Computed values

HSE06 on r²SCAN geometries gives the recoil ejection of HfS from the surface of monoclinic HfO2(-111) with oxygen replaced by sulfur at 6.9 per nm², starting from the clean surface (outward normal recoil on the HfS moiety as a whole, bridging ligands shared with neighbours included, surface coordination 4 Hf-S/1 S-Hf, Hf 1.21 Å down from the highest atom, 1.31 nm² surface cell, 0 K) (remark: not checked against measurements) a frozen-atom removal energy (to take neutral HfS far away with every atom frozen) of 12.83 eV.
RPBE on r²SCAN geometries gives the recoil ejection of H from the surface of clean Si(100)-p(2×2) buckled-dimer surface after addition of 6.8 HF per nm² (H atom 1.88 Å below the topmost atom, with 1 H-Si bond to the surface, recoil along the outward surface normal, 1.18 nm² cell, 0 K) (remark: the same calculation in r2SCAN missed its lab check on differences between elements' cohesive energies) a frozen-atom removal energy (to take neutral H far away with every atom frozen) of 3.34 eV.
RPBE on r²SCAN geometries predicts that the recoil ejection of Cl from the surface of initially bare Mo(110), then modified (added Cl: 4.8 per nm²) (kick along the outward normal to the Cl atom, which has 3 Cl-Mo bonds to the surface and lies 0.01 Å below the highest atom, 0.84 nm² cell at 0 K) (remark: the same calculation in r2SCAN missed its lab check on differences between elements' cohesive energies) has a frozen-atom removal energy (to take neutral Cl far away with every atom frozen) of 3.97 eV.
RPBE on r²SCAN geometries gives the recoil ejection of Cu from the surface of clean Cu(100) (kick 25° from the outward normal at a random open azimuth to the outermost Cu, which has 8 Cu–Cu bonds to the surface, 1.01 nm² cell at 0 K) (remark: the same calculation in r2SCAN missed its lab check on differences between elements' cohesive energies) a frozen-atom removal energy (to take neutral Cu far away with every atom frozen) of 3.43 eV.
DFT-r2SCAN predicts that the recoil ejection of O from the surface of α-quartz SiO2(10-10) with 7.6 vicinal silanols per nm² (O sitting 1.12 Å below the top atom, 2-fold coordinated to substrate Si, kicked straight out along the normal, lateral cell area 1.31 nm², 0 K) (remark: not checked against measurements) has a frozen-atom removal energy (to take neutral O far away with every atom frozen) of 9.49 eV.
DFT-r2SCAN predicts that the recoil ejection of OH from the surface of Si0.5Ge0.5(100) (2×1), H-capped on every dimer atom, with 13.1 nm⁻² of extra O added (COM kick to OH along the outward normal, 1 O-Si bond to slab, group's O at depth 0.26 Å from topmost atom, A_cell = 1.22 nm², T = 0 K) (remark: not checked against measurements) has a frozen-atom removal energy (to take neutral OH far away with every atom frozen) of 5.85 eV.
RPBE on r²SCAN geometries gives the recoil ejection of Zn from the surface of initially bare wurtzite ZnO(10-10), then modified (O replaced by 2 Cl: 1.5 per nm²) (kick along the outward normal to the Zn atom, which has 2 Zn-O and 2 Zn-Cl bonds to the surface and lies 2.85 Å below the highest atom, 1.34 nm² cell at 0 K) (remark: not checked against measurements) a frozen-atom removal energy (to take neutral Zn far away with every atom frozen) of 5.22 eV.
RPBE on r²SCAN geometries gives the recoil ejection of O from the surface of initially bare Al(100), then modified (added O: 6.3 per nm²) (kick along the outward normal to the O atom, which has 3 O-Al bonds to the surface and is outermost, 1.27 nm² cell at 0 K) (remark: the same calculation in r2SCAN missed its lab check on differences between elements' cohesive energies) a frozen-atom removal energy (to take neutral O far away with every atom frozen) of 8.06 eV.
r²SCAN+rVV10 on r²SCAN geometries predicts that the recoil ejection of NH2 from the surface of AlN(10-10):NH2,H (NH2 on each top Al, H on each top N) (COM kick to NH2 along the outward normal, 1 N-Al bond to slab, group's N at depth 0.77 Å from topmost atom, A_cell = 0.93 nm², T = 0 K) (remark: not checked against measurements) has a frozen-atom removal energy (to take neutral NH2 far away with every atom frozen) of 4.79 eV.
r²SCAN+rVV10 on r²SCAN geometries predicts that the recoil ejection of InCl from the surface of rearranged form of amorphous InGaZnO4 with OH, then modified (OH replaced by Cl: 3.4 per nm²) (kick along the outward normal to the group InCl as a whole, which has 4 In-O bonds to the surface and whose In lies 1.89 Å below the highest atom, 1.16 nm² cell at 0 K) (remark: not checked against measurements; a learned potential made the glass) has a frozen-atom removal energy (to take neutral InCl far away with every atom frozen) of 8.45 eV.
HSE06 on r²SCAN geometries gives the recoil ejection of AlCl2 from the surface of initially bare α-Al2O3(0001), then modified (O replaced by 2 Cl: 5.1 per nm²) (kick along the outward normal to the group AlCl2 as a whole, which has 2 Al-Cl bonds to the surface and whose Al lies 1.59 Å below the highest atom, 1.37 nm² cell at 0 K) (remark: not checked against measurements) a frozen-atom removal energy (to take neutral AlCl2 far away with every atom frozen) of 5.39 eV.